First-principles data

[DFT (r2SCAN)] Pd₆SnTe₂ (#8), Ga at the Sn position (GaSn), substitution level 1/4: lattice parameter a = 5.713 Å, unit cell dimension b = 5.713 Å, unit cell dimension c = 10.77 Å, average distance from the dopant site to its 12 nearest neighbors = 2.789 Å, relative change in volume per atom = -0.840 %
[DFT (r2SCAN)] scheelite SrWO₄: lattice parameter a = 5.432 Å, unit cell dimension c = 11.93 Å; vs experimental value: a = 5.4 Å (tetragonal)
[DFT (r2SCAN)] MoB (#15), Zr at the Mo position (ZrMo), substitution level 1/14: lattice parameter a = 3.174 Å, unit cell dimension b = 8.542 Å, unit cell dimension c = 3.092 Å, average distance from the dopant site to its 7 nearest neighbors = 2.422 Å, relative change in volume per atom = 1.748 %
[hybrid DFT (HSE06)] SiO₂ (#148): lattice parameter a = 12.59 Å, unit cell dimension c = 7.376 Å